First-principles data

We ran PBE on rhombohedral GeSe2Sn(11-20) surface (R3m) (thickness t = 6.2 Å) and found that its theoretical minimum direct band gap is 0.992 eV. We ran PBEsol on CuAu-ordered CuGaSe2 and found that its theoretical electronic band gap is 0.00 eV. Experiment gives CuGaSe2 (chalcopyrite, I-42d) a band gap of 1.67 eV (direct). We ran RPBE+D3 on the (11-20) surface of InAlPAs (R3m) (6.2 Å film) and found that its electron affinity (EA) is 4.62 eV. When monoclinic Ge2SiSn(0 0 1) surface (C2/m) (H-capped slab of thickness 21.3 Å) is calculated with PBE, the surface energy referenced to the bulk and molecular H2 is 0.513 J/m2. When hexagonal AuMg3(0001) surface (P63/mmc) (thickness t = 12.7 Å) is calculated with PBEsol, the average nearest-neighbour interatomic distance is 2.738 Å, the separation of the film's two opposite outermost atomic planes is 11.18 Å and the shortest nearest-neighbor distance is 2.682 Å. When orthorhombic NbO4Ti(0 1 0) surface (Cmmm) (thickness t = 13.5 Å) is calculated with PBEsol, the theoretical electronic band gap is 0.00 eV. When a neutral Si-on-Ge antisite (next to 4 Ge) in Ge3Si7 (R3m) (40-atom cell) is calculated with HSE03, the theoretical widest gap in the density of states around EF is 0.841 eV and the theoretical energy gap between occupied and unoccupied states is 0.841 eV. In the lab, Si0.7Ge0.3 (alloy, amorphous) shows an optical gap of 1.55 eV (film, hydrogenated (a-Si1-xGex:H), glow discharge). We ran EAM (force field) on rhombohedral AlCo (R-3m) and found that its mean atomic volume is 10.9 Å^3/atom.